Ca2RuO4 (space group Pbca), bands: r2scan, kelvin: 600; r2SCAN+DMFT on the frontier bands at 600 K; single-axis instantaneous local moment (frontier-band DMFT): 1.99 μ_B